First-principles data

Calculations on Al₂BiLaO₆ (P4₂/mcm) (under uniaxial strain of +1% in the [100] direction) with PBEsol yield a volume of 10.8 Å^3/atom.